Calculated properties

Within DFT (r2SCAN), a neutral missing Cl atom (VCl) (4-fold site) in MgKCl3 (space group P4/mbm, #127) (40-site supercell, all Δμ = 0 relative to the elemental phases) is found to have an E_form of 4.80 eV. A neutral missing Al atom (VAl) (site 3 of 4) in Al4Ga4AsSb7 (space group P1, #1) (32-site supercell, all Δμ = 0 relative to the elemental phases) was studied in hybrid DFT (HSE06) (remark: doubtful: it includes the strain energy of another functional's geometry), where its E_form equals 3.25 eV. Neutral Li on the Cd site (LiCd) (site 3 of 3) in Cd3LiRbO4 (space group Cm, #8) (27-site supercell, all Δμ = 0 relative to the elemental phases) was studied in r²SCAN+rVV10, where its E_form equals 0.25 eV. Within DFT (r2SCAN), a neutral missing S atom (VS) in Cu3TiS4 (space group I-42m, #121) (32-site supercell, all Δμ = 0 relative to the elemental phases) is found to have an E_form of 2.21 eV.